Crystal, Theory, Remark, Migration barrier of the pair of substitutional Mo and a vacancy on Ru sites [eV]
Mo diffusion in bulk hcp Ru, DFT (r2SCAN), this method missed its lab check, 2.45